DFT results

| Compound | Space group | System | Method | Remark | Result |
|---|---|---|---|---|---|
| Zn4SSeTe2 | Cm | +3% uniaxial strain along [010] | LDA | - | energy relative to the unstrained cell 4.973 meV/atom; uniaxial stress, positive in tension 2.208 GPa |
| wurtzite boron monophosphide | - | under uniaxial strain of +3% in the [11-20] direction | PET-OMat-S+D3(BJ) (machine-learned potential) | - | energy relative to the unstrained cell 11.57 meV/atom; uniaxial stress, positive in tension 10.53 GPa |
| ordered In0.5Ga2.5BSb4 | R3m | under uniaxial strain of -1% in the [11-20] direction | PBEsol | - | energy relative to the unstrained cell 0.722 meV/atom; uniaxial stress, positive in tension -0.880 GPa |
| ScInAlN3 | P3m1 | -2.25% strain along [1-100], no Poisson relaxation | LDA | - | energy relative to the unstrained cell 7.498 meV/atom; uniaxial stress, positive in tension -10.41 GPa |
| TeSe2 | C2 | +1.6% strain along [010], no Poisson relaxation | optB86b-vdW | doubtful: it relaxed to a cell whose proportions differ from the given one's by over 8% | energy relative to the unstrained cell 0.769 meV/atom; uniaxial stress, positive in tension 0.614 GPa |
| Se2S | C2 | (010) biaxial strain, ε∥ = +1%, ε⊥ = 0 | r2SCAN+D3(BJ) | doubtful: it relaxed to a cell whose proportions differ from the given one's by over 8% | energy relative to the unstrained cell 1.215 meV/atom; mean in-plane stress, positive in tension 0.729 GPa |
| antifluorite distrontium silicide | - | -0.8% (001) biaxial strain | vdW-DF-cx | - | energy relative to the unstrained cell 1.053 meV/atom; mean in-plane stress, positive in tension -0.608 GPa |
| TiSi2C3 | P3m1 | (10-10) biaxial strain, ε∥ = +1%, ε⊥ = 0 | r²SCAN | - | energy relative to the unstrained cell 3.416 meV/atom; mean in-plane stress, positive in tension 4.914 GPa |
| rock-salt CdS | Fm-3m | -1% uniaxial strain along [111] | PBEsol+D3 | - | energy relative to the unstrained cell 0.577 meV/atom; uniaxial stress, positive in tension -0.922 GPa |
| ordered In0.5Ga0.5S | R3m | under uniaxial strain of +1% in the [0001] direction | LDA | - | energy relative to the unstrained cell 0.250 meV/atom; uniaxial stress, positive in tension 0.328 GPa |
| ordered WS1.5Te0.5 | P3m1 | under uniaxial strain of -1% in the [11-20] direction | r2SCAN+rVV10 | - | energy relative to the unstrained cell 1.363 meV/atom; uniaxial stress, positive in tension -2.237 GPa |
| NaAg2InCl6 | R3 | -4.5% (0001) biaxial strain | PBEsol | - | energy relative to the unstrained cell 13.39 meV/atom; mean in-plane stress, positive in tension -1.936 GPa |
| BiSeO | I4/mmm | under uniaxial strain of -1% in the [001] direction | SCAN+rVV10 | - | energy relative to the unstrained cell 0.723 meV/atom; uniaxial stress, positive in tension -1.012 GPa |
| Mg3Cd3Se5Te | P3m1 | -1.6% uniaxial strain along [0001] | PBEsol | - | energy relative to the unstrained cell 1.095 meV/atom; uniaxial stress, positive in tension -0.763 GPa |
| 4H-Ge | P63/mmc | +3.6% biaxial strain in the (11-20) plane | LDA | - | energy relative to the unstrained cell 26.87 meV/atom; mean in-plane stress, positive in tension 4.817 GPa |
| K2AgIrCl6 | P-3m1 | under uniaxial strain of +1% in the [1-100] direction | LDA | - | energy relative to the unstrained cell 0.172 meV/atom; uniaxial stress, positive in tension 0.289 GPa |